crystal  system  theory  remark  per-atom atomization energy of the supported cluster, to free atoms and the bare surface [eV]
SiO2(101)-supported Al_2 (α-cristobalite phase, 2.4 –OSiMe3 and 2.4 –OH per nm² of surface)  best structure from the search, no reaction with the substrate  HSE06+D3(BJ)//r2SCAN+rVV10  the same calculation in r2SCAN+rVV10 missed its lab check; may include a change of the surface itself; an atom lies within the surface  1.23